Formula; Space group; System; Functional; Remark; Defect formation energy [eV]
GaAl2PSb2; P1, No. 1; V_Al^{0} (site 4 of 4), 24-atom supercell, referenced to the pure elements; r2SCAN+D3(BJ); doubtful: it includes the strain energy of another functional's geometry; 3.1
VWCr2; P4/mmm, No. 123; neutral vanadium antisite on the W site, 32-atom supercell, referenced to the pure elements; HSE; doubtful: it includes the strain energy of another functional's geometry; 0.0
BaSr3Zr4O12; Pm; neutral Sr vacancy (site 1 of 3), 40-atom cell, from the pure elements; HSE; doubtful: it includes the strain energy of another functional's geometry; 10.2
La2PTe; R-3m; neutral P vacancy, 28-atom cell, from the pure elements; GGA-PBEsol; -; 4.0
MgCu5Ga2; P4/mmm; neutral Cu vacancy (14-fold site), 32-atom cell, from the pure elements; MACE-MPA-0 (machine-learned potential); -; 0.2
V3InC2; P6_3/mmc, No. 194; Vac_In^{0}, 48-atom supercell, referenced to the pure elements; PET-OMAD-S (machine-learned potential); -; 1.5
Na2ThAs2; P-3m1, No. 164; V_Na^{0}, 45-atom supercell, referenced to the pure elements; LDA; doubtful: it includes the strain energy of another functional's geometry; 1.9
Ga2Al; P4/mmm, No. 123; Al_i^{0}, supercell of 54 atoms, under gallium-rich conditions; r2SCAN+SOC; doubtful: it includes the strain energy of another functional's geometry; 0.4
MgGa12; Im-3, No. 204; Ga_Mg^{0}, supercell of 52 atoms, under magnesium-rich conditions; MACE-MPA-0 (machine-learned potential); doubtful: the cell's symmetry or starting geometry may have kept it from a lower structure; 0.5
ZrNi4P2; P4_2/mnm, No. 136; Ni_P^{0}, 28-atom supercell, referenced to the pure elements; BEEF-vdW; doubtful: it includes the strain energy of another functional's geometry; 2.8
Fe3Al4; C2/m; neutral Fe vacancy (next to 7 Al and 5 Fe), 42-atom cell, Al-rich; GGA-PBEsol; -; 0.7
CaY6Se8; Fm-3m, No. 225; V_Se^{0} (6-fold site), 60-atom supercell, referenced to the pure elements; r²SCAN; doubtful; 4.2
Pd7Te; Fm-3m, No. 225; V_Te^{0}, supercell of 32 atoms, under tellurium-rich conditions; r²SCAN; -; 2.1
Sr4Mg3; P6/mmm, No. 191; V_Sr^{0} (8-fold site), supercell of 42 atoms, under magnesium-rich conditions; r²SCAN; -; 0.7
Ba5As2; P-1, No. 2; V_Ba^{0} (3-fold site), supercell of 28 atoms, under arsenic-rich conditions; LDA; doubtful: it includes the strain energy of another functional's geometry; 0.6
CuCrGeS4; C2/m, No. 12; V_Ge^{0}, 28-atom supercell, referenced to the pure elements; GGA-PBEsol; doubtful: it relaxed to a cell whose proportions differ from the given one's by over 8%; 2.9